Computed values

When sulfur-site fluorine in AgIn5S8 (space group F-43m) (Wyckoff 16e, x = 0.87, y = 0.87, z = 0.87) is calculated with hybrid DFT (HSE06), the (+/0) charge transition level above the VBM is 0.94 eV and the (+/0) charge transition level below the CBM is 0.01 eV.
When interstitial H in Ba3Lu4O9 (space group R3) (in the growth that favours it most) is calculated with r2SCAN with HSE06 band edges, the defect formation energy of the +1 charge state for EF at the valence band edge is -1.54 eV and the defect formation energy of the -1 charge state for EF at the valence band edge is 4.38 eV.